Task: estimate the r²SCAN result for B trapped at a vacancy of Si in NiSi [Pnma] (B next to 6 Ni and 2 Si).
Answer: closest B-Ni contact 2.07 Å, closest B-Si contact 2.58 Å and off-center displacement of B from the vacancy at the nearest ideal Si site 0.11 Å

Task: estimate the r²SCAN result for interstitial B at the Σ9 (221)[1-10] symmetric tilt grain boundary in CsCl-type NiAl (4.06 solute atoms per nm²) (remark: a lower structure may exist; the solute changed the boundary's structure).
Answer: smallest distance between an boron atom and any nickel atom 1.94 Å, smallest distance between an boron atom and any aluminum atom 2.17 Å, q_Bader(B solute) -1.12 e and extra boundary-normal displacement of the grains compared with the clean boundary (positive = expansion) 0.35 Å